With vdW-DF-cx, we obtain for TiV2Ru (F-43m) an enthalpy of formation of -0.28 eV per atom.